C2/m As$_2$Te$_3$(001)/I4$_1$/amd TbAsO$_4$(100) was studied in r2SCAN+rVV10, where its work of separation equals 0.31 J/m^2, its shortest nearest-neighbour distance across the interface equals 2.82 Å and its interface dipole Δ equals -0.22 eV.
P6$_3$/mmc Tb(10$\bar{1}$0)/I4$_1$/a SrWO$_4$(001) was studied in r2SCAN+rVV10 (remark: this method failed a lab check: work of separation), where its work of separation equals 1.08 J/m^2.
Within r2SCAN+rVV10, Fd$\bar{3}$m Ge(110)/P$\bar{4}$m2 AlInAs$_2$(100) [zincblende (110)] is found to have a work of separation of 1.96 J/m^2, a smallest atom-to-atom distance between the two slabs of 2.47 Å and an interface dipole Δ of 0.20 eV.
Within r2SCAN+rVV10, C2/m TaSb2(001) on Pm-3m SrTiO3(100) (remark: this method failed a lab check: work of separation) is found to have a work of separation of 2.08 J/m^2.
the AuTeI bilayer was studied in r2SCAN+rVV10, where its work of separation equals 0.254 J/m^2, its tangential interface stiffness (K$_t$) equals 10.5 GPa/nm and its vertical distance between the layers' facing surface atoms equals 2.532 Å.
Fm$\bar{3}$m NdSe(100)/Ia$\bar{3}$ Sc$_2$O$_3$(100) was studied in r2SCAN+rVV10 (remark: this method failed a lab check: work of separation), where its work of separation equals 1.49 J/m^2.
a film of Os(0001) on bixbyite-structured In$_2$O$_3$(110) was studied in r2SCAN+rVV10 (remark: this method failed a lab check: a work of adhesion's change between two substrates), where its work of separation equals 1.91 J/m^2, its work of adhesion (capped at twice the metal surface energy) equals 1.91 J/m^2 and its contact angle θ equals 118 deg.
Within r2SCAN+rVV10, Fddd TiSi$_2$(010)/Fm$\bar{3}$m Ag(111) is found to have a work of separation of 2.27 J/m^2, a shortest nearest-neighbour distance across the interface of 2.49 Å and a work function of TiSi$_2$ minus that of Ag of 0.10 eV.
R$\bar{3}$m RbTmO$_2$(10$\bar{1}$4)/I4$_1$/a CaMoO$_4$(112) was studied in r2SCAN+rVV10, where its work of separation equals 0.89 J/m^2, its shortest nearest-neighbour distance across the interface equals 2.32 Å and its interface dipole Δ equals -2.51 eV.
R-3m Bi(01-12) on Pa-3 MgTe2(110) was studied in r2SCAN+rVV10 (remark: this method failed a lab check: work of separation), where its work of separation equals 0.38 J/m^2.
I4/m Ba$_2$CaWO$_6$(112)/I$\bar{4}$2d CuInSe$_2$(110) was studied in r2SCAN+rVV10, where its work of separation equals 0.79 J/m^2, its shortest nearest-neighbour distance across the interface equals 1.93 Å and its interface dipole Δ equals -1.17 eV.
Bi(0001) on NbB(010) (CrB structure) was studied in r2SCAN+rVV10, where its work of separation equals 1.76 J/m^2, its work of adhesion (capped at twice the metal surface energy) equals 0.62 J/m^2, its contact angle θ equals 0 deg and its interfacial separation equals 2.28 Å.
Within r2SCAN+rVV10, C2/m Hf$_2$Te(001)/P$\bar{3}$m1 Ge$_2$Sb$_2$Te$_5$(0001) (remark: this method failed a lab check: work of separation) is found to have a work of separation of 0.64 J/m^2.
Within r2SCAN+rVV10, R$\bar{3}$m Bi(0001)/Fm$\bar{3}$m HoS(100) is found to have a work of separation of 0.80 J/m^2, a shortest nearest-neighbour distance across the interface of 3.22 Å and a work function of Bi minus that of HoS of 1.79 eV.
R$\bar{3}$m Bi$_2$Se$_3$(0001)/P4$_2$/nmc HfO$_2$(101) was studied in r2SCAN+rVV10, where its work of separation equals 0.31 J/m^2, its shortest nearest-neighbour distance across the interface equals 3.07 Å and its interface dipole Δ equals -0.24 eV.
R$\bar{3}$m Ba$_3$P$_2$O$_8$(0001)/R$\bar{3}$m Ba$_3$V$_2$O$_8$(0001) was studied in r2SCAN+rVV10, where its work of separation equals 1.29 J/m^2, its shortest nearest-neighbour distance across the interface equals 2.81 Å and its interface dipole Δ equals 0.00 eV.
Within r2SCAN+rVV10, Fm$\bar{3}$m Na$_2$S(110)/Pnma GeS(001) is found to have a work of separation of 0.36 J/m^2, a shortest nearest-neighbour distance across the interface of 2.32 Å and an interface dipole Δ of -0.91 eV.
Within r2SCAN+rVV10, Cmcm YGe(010)/Pm$\bar{3}$m BaZrO$_3$(110) (remark: this method failed a lab check: work of separation) is found to have a work of separation of 1.43 J/m^2.
Within r2SCAN+rVV10, F$\bar{4}$3m InP(100)/P4/nmm BaZrN$_2$(001) is found to have a work of separation of 1.60 J/m^2, a shortest nearest-neighbour distance across the interface of 1.72 Å and an interface dipole Δ of 4.15 eV.
C2/m NbTe$_2$(10$\bar{1}$)/I4/mcm Mo$_2$B(101) was studied in r2SCAN+rVV10, where its work of separation equals 1.85 J/m^2, its shortest nearest-neighbour distance across the interface equals 2.33 Å and its work function of NbTe$_2$ minus that of Mo$_2$B equals 0.93 eV.
Within r2SCAN+rVV10, a film of Pb(111) on SnO$_2$(110) (remark: this method failed a lab check: a work of adhesion's change between two substrates) is found to have a work of separation of 1.08 J/m^2, a work of adhesion (capped at twice the metal surface energy) of 0.93 J/m^2 and a contact angle θ of 0 deg.
Pm$\bar{3}$m LuMg(110)/Pa$\bar{3}$ PdSb$_2$(110) was studied in r2SCAN+rVV10, where its work of separation equals 2.82 J/m^2, its shortest nearest-neighbour distance across the interface equals 2.73 Å and its work function of LuMg minus that of PdSb$_2$ equals -0.67 eV.
F$\bar{4}$3m GaP(110)/F$\bar{4}$3m NbRuSb(110) was studied in r2SCAN+rVV10, where its work of separation equals 1.88 J/m^2, its shortest nearest-neighbour distance across the interface equals 2.38 Å and its interface dipole Δ equals 0.90 eV.
Within r2SCAN+rVV10, P4/nmm ZrSiS(001)/Pbcn CaNb$_2$O$_6$(010) (remark: this method failed a lab check: work of separation) is found to have a work of separation of 1.27 J/m^2.